Cu₂Co₂TeO₆ in C2/m
functional: PET-OMat-S (machine-learned potential)
remark: without LO-TO splitting
highest optical phonon frequency at Γ: 487 cm⁻¹